Computed values

At the PBE0-D3(BJ)//ωB97X-D3(BJ) level, the gas-phase dissociation AlBr3(SMe2) → AlBr3 + Me2S (remark: not checked against measurements) shows a bond dissociation energy at 0 K of 1.34 eV.
According to r²SCAN-D4//ωB97X-D3(BJ), the gas-phase dissociation Fe(chd)(CO)2 → Fe(CO)2 + chd (chd: 1,3-cyclohexadiene) (remark: not checked against measurements; a ground state's spin is unsure) has a bond dissociation energy at 0 K of 2.71 eV.
At the PBE0-D3(BJ)//ωB97X-D3(BJ) level, the gas-phase dissociation HfCp(NMe2) → Hf(NMe2) + Cp (remark: not checked against measurements) shows a bond dissociation energy at 0 K of 4.16 eV.
At the PBE0-D3(BJ)//ωB97X-D3(BJ) level, the gas-phase dissociation BH2(NHtBu) → BH2 + NHtBu (remark: not checked against measurements) shows a bond dissociation energy at 0 K of 5.72 eV.
At the r²SCAN-D4//ωB97X-D3(BJ) level, the gas-phase dissociation CaBr2 → CaBr + Br (remark: not checked against measurements) shows a bond dissociation energy at 0 K of 4.43 eV.
At the CCSD(T)//ωB97X-D3(BJ) level, the gas-phase dissociation LaH(NHMe)2 → La(NHMe)2 + H (remark: not checked against measurements) shows a bond dissociation energy at 0 K of 2.85 eV.
According to ωB97M-V//ωB97X-D3(BJ), the gas-phase dissociation GeMeBr3 → GeMeBr2 + Br (remark: not checked against measurements) has a bond dissociation energy at 0 K of 3.26 eV.
According to PBE0-D3(BJ)//ωB97X-D3(BJ), the gas-phase dissociation Mo(iPr)F5 → Mo(iPr)F4 + F (remark: not checked against measurements) has a bond dissociation energy at 0 K of 3.27 eV.
According to ωB97M-V//ωB97X-D3(BJ), the gas-phase dissociation SiCl3(Me-amd) → SiCl3 + Me-amd (Me-amd: N,N'-dimethylacetamidinato) (remark: not checked against measurements) has a bond dissociation energy at 0 K of 4.41 eV.
According to PBE0-D3(BJ)//ωB97X-D3(BJ), the gas-phase dissociation CrMe2 → CrMe + CH3 (remark: not checked against measurements) has a bond dissociation energy at 0 K of 1.94 eV.
At the r²SCAN-D4//ωB97X-D3(BJ) level, the gas-phase dissociation Zr(OMe)3(SMe) → Zr(OMe)3 + SMe (remark: not checked against measurements) shows a bond dissociation energy at 0 K of 3.54 eV.
At the PBE0-D3(BJ)//ωB97X-D3(BJ) level, the gas-phase dissociation MoClBr → MoBr + Cl (remark: not checked against measurements) shows a bond dissociation energy at 0 K of 3.86 eV.